{"formula": "Zn3GeO4", "sg": "R3m", "case": "neutral vacant Zn site (Va_Zn) (site 3 of 3), 32 atoms per supercell", "xc": "rev-vdW-DF2", "average outward displacement of the defect's nearest neighbors [Å]": 0.177}
{"formula": "Ca4CTeI2", "sg": "C2/m", "case": "(010)-oriented surface, 6.2 Å thick film", "xc": "DFT-PBEsol", "remark": "doubtful: it includes the strain energy of another functional's geometry", "surface energy per unit area [J/m^2]": 0.60}
{"formula": "Ta2WMoS8", "sg": "Pmm2", "case": "neutral vacant S site (Va_S) (next to 2 Mo and 1 Ta), pure-element reservoirs, 24-atom supercell", "xc": "PBE+D3(BJ)", "formation energy E_f [eV]": 3.29}
{"formula": "Lu2NbVO8", "sg": "I-4", "case": "Eu substituting for Lu (site 2 of 2), 1 in 4", "xc": "DFT-r2SCAN", "net μ_spin per cell [μB]": 6, "largest local spin magnetic moment μ_spin [μB]": 5.941}
{"formula": "Cd3SSe2", "sg": "I-4m2", "case": "(100) surface, 8.6 Å film", "xc": "DFT-r2SCAN", "EA [eV]": 4.21}
{"formula": "InAlN2", "sg": "Cm", "case": "C incorporated on the N sublattice (C_N) (site 4 of 6), site fraction 1/18", "xc": "PBE0", "computed HOMO-LUMO energy gap ΔEHL [eV]": 1.601, "net μ_spin per cell [μB]": 1, "largest local spin magnetic moment μ_spin [μB]": 0.375}
{"formula": "Rb2H4ZnCdO2I6", "sg": "P1", "xc": "DFT (LDA)", "electron band mass [m0]": 0.29}
{"formula": "Bi2SbAsSe3Te3", "case": "sheet", "xc": "DFT-PBE", "remark": "doubtful", "ionisation energy [eV]": 5.26}
{"formula": "SiGe", "sg": "Cm", "case": "neutral Ge vacancy (site 5 of 6), 36-atom cell", "xc": "GFN1-xTB (tight binding)", "computed HOMO-LUMO energy gap ΔEHL [eV]": 0.000}
{"formula": "GeSi5N8", "sg": "Pm", "xc": "DFT-PBEsol", "a-axis length [Å]": 7.678, "lattice parameter b [Å]": 2.938, "c [Å]": 7.701}
{"formula": "SnO2", "sg": "P3221", "case": "(0001)-oriented surface, 8.5 Å thick film", "xc": "DFT (LDA)", "EA [eV]": 5.83, "experiment": "SnO2 (rutile, P42/mnm): electron affinity = 4.5 eV (approximate, from conduction band minimum versus vacuum)"}
{"formula": "Cd2P3I", "sg": "C2/c", "case": "(001)-oriented surface, 11.1 Å thick film", "xc": "DFT-PBE", "ionisation energy [eV]": 4.94}
{"formula": "BaSnS2", "sg": "P21/c", "case": "(010)-oriented surface, 11.9 Å thick film", "xc": "DFT (LDA)", "surface energy per unit area [J/m^2]": 0.29}
{"formula": "GeBiSbTe4", "sg": "R3m", "case": "sheet, N = 2 layers", "xc": "DFT-r2SCAN", "remark": "doubtful", "EA [eV]": 5.20}
{"formula": "Pb4CdSTe4", "sg": "R3m", "xc": "PET-OMat-S (machine-learned potential)", "minimum optical phonon frequency ω_min at the Γ point (imaginary modes negative) [cm-1]": 19.92}
{"formula": "CoTiO3", "sg": "R-3", "xc": "DFT-r2SCAN", "heat of formation [eV per atom]": -2.47, "experiment": "formation enthalpy = -1207 kJ/mol (298 K)"}
{"formula": "In3Ga2P3As2", "sg": "Cm", "case": "neutral vacant Ga site (Va_Ga) (next to 3 As and 1 P), 30 atoms per supercell", "xc": "DFT-r2SCAN", "net μ_spin per cell [μB]": 1.002, "largest local spin magnetic moment μ_spin [μB]": 0.279}
{"formula": "In2S2Se", "sg": "C2", "case": "Br incorporated on the S sublattice (Br_S) (site 1 of 3), doped with 25% bromine", "xc": "MS2", "computed HOMO-LUMO energy gap ΔEHL [eV]": 0.000}
{"formula": "Cs2ZrPAs", "sg": "Immm", "case": "(100)-oriented surface, 10.4 Å thick film", "xc": "optB88-vdW", "remark": "doubtful: it includes the strain energy of another functional's geometry", "surface energy per unit area [J/m^2]": 0.33}
{"formula": "B2 NiAl", "sg": "Pm-3m", "case": "(110)-oriented surface, 8.2 Å thick film", "xc": "DFT (LDA)", "remark": "doubtful: it includes the strain energy of another functional's geometry", "surface energy per unit area [J/m^2]": 2.10}
{"formula": "BiSbTe3", "sg": "R3m", "case": "sheet, 2 layers", "xc": "DFT (LDA)", "ionisation energy [eV]": 5.07}
{"formula": "In2AlN3", "sg": "Imm2", "case": "(010)-oriented surface, 10.2 Å thick film", "xc": "DFT-PBE", "ionisation energy [eV]": 5.07}
{"formula": "In2Si2O7", "sg": "C2/m", "case": "(110)-oriented surface, 10.5 Å thick film", "xc": "PET-MAD-S 1.6 (machine-learned potential)", "surface energy per unit area [J/m^2]": 1.01}
{"formula": "ThGe2", "case": "(001) film, approx. thickness 10 Å, Zr instead of the outermost Th", "xc": "HSEsol", "computed band-gap energy [eV]": 0.00}
{"formula": "SnSiGe2", "sg": "P3m1", "case": "(11-20)-oriented surface, slab thickness 8.2 Å, H-passivated", "xc": "WC", "EA [eV]": 3.22}
{"formula": "TaN", "sg": "P63/mmc", "case": "(10-10)-oriented surface, 5.1 Å thick film", "xc": "DFT-r2SCAN", "N(E) within ~0.2 eV of EF [states/eV per atom]": 0.514}
{"formula": "InGaS2", "case": "sheet", "xc": "HSE06@PBE", "remark": "doubtful", "ionisation energy [eV]": 6.88}
{"formula": "theta-Al2O3", "xc": "DFT (LDA)", "remark": "doubtful: it includes the strain energy of another functional's geometry", "heat of formation [eV per atom]": -3.44, "experiment": "Al2O3 (phase not stated): formation enthalpy = -1676 kJ/mol (298.15 K)"}
{"formula": "Cs12Bi3Sb", "sg": "Pm-3m", "xc": "PET-OMAD-S+D3(BJ) (machine-learned potential)", "frequency of the highest optical mode at Γ in the computed cell [cm-1]": 78.98}
{"formula": "LiAlO2", "sg": "P41212", "case": "(001) surface, 4.7 Å film", "xc": "DFT-PBE", "ionisation energy [eV]": 6.15}
{"formula": "TiNb2MoN4", "sg": "P-3m1", "case": "C incorporated on the N sublattice (C_N) (next to 3 Mo and 3 Nb), doped with 25% carbon", "xc": "DFT-PBE", "N(E) within ~0.4 eV of EF [states/eV per atom]": 0.458}
{"formula": "CGeSi4", "sg": "Imm2", "xc": "PET-OMat-S (machine-learned potential)", "mean atomic volume [A^3/atom]": 17.0}